Compound	Space group	System	Method	Mean bond length d_N–Si from the defect N to its 3 nearest Si atoms (64-atom host supercell, 1×1×1 k-mesh) [Å]
diamond cubic silicon	No. 227	indium–nitrogen defect pair (In_{Si}–N_{Si}), charge state 0, C_3v symmetry	RPBE at r2SCAN's lattice	1.931